r2SCAN+rVV10 gives the band of the antisymmetric Si-O stretch of O bonded to C and Si (mixed with the skeletal bend at Si bonded to C and three O; O-C stretch of CH3 bonded to O; one mode per cell) at the reacting site after the step O-H* + Si(nPr)(OMe)3 → O-Si(nPr)(OMe)2* + MeOH on amorphous SiO2 with a surface OH density of 4.1 nm⁻² (1.5 nm² cell) (remark: one small patch, and a learned potential made the glass; the product may have lower forms) a mean length of the bonds involved in the stretch of 1.637 Å, a longitudinal interatomic force constant (Cartesian IFC) of the bond of 24.3 eV/Å² and a share of the assigned vibration in the band of 33 %.